First-principles data

Calculations on Cd2Ge2AsP3 (space group C2) (-2% uniaxial strain along [100]) with DD-r2SCANH yield a computed band gap of 1.4 eV.